- rutile MgF2 [P42/mnm], Ba on Mg's site: HSE06 closest barium–fluorine distance, charge state +1 2.36 Å, barium displacement from the lattice site in the +1 charge state 0.40 Å, closest barium–fluorine distance, charge state 0 2.37 Å, barium displacement from the lattice site in the 0 charge state 0.24 Å